Calculated properties

With r2SCAN, we obtain for Hf1 La1 Zn2 in No. 123 a nearest neighbours (Hf–Zn) of 2.83 Å and a nearest neighbours (La–Zn) of 3.27 Å.